DFT results

In-Ga-O in the amorphous phase (In:Ga at. ratio 1:2), O atom (bonded to 1 In and 2 Ga; 3.29 Å from the defect) at interstitial H (charge -1; as H on metal; nearest metals Ga at 1.5 Å, In at 3.0 Å, In at 3.0 Å, Ga at 3.1 Å and Ga at 3.2 Å)
functional: HSE06 on r²SCAN geometries
remark: such values missed their lab check; a learned potential made the glass; usually not the lowest form at this charge
C_Q (e²qQ/h) of ¹⁷O: 6.18 MHz

amorphous InGaZnO4 with a low mass density of 5.53 g cm⁻³, O atom (bonded to 1 In, 1 Ga and 1 Zn; 2.98 Å from the defect) at an O vacancy holding one H (charge -1; as H on metal; the missing O was bonded to 2 In, 1 Ga and 1 Zn; nearest metals Zn at 1.9 Å, Ga at 2.0 Å, In at 2.6 Å, In at 2.8 Å and Ga at 3.2 Å)
functional: HSE06 on r²SCAN geometries
remark: such values missed their lab check; a learned potential made the glass; metals trap two of the electrons, and in HSE06 such forms are almost never as stable as charge +1
C_Q (e²qQ/h) of ¹⁷O: 5.78 MHz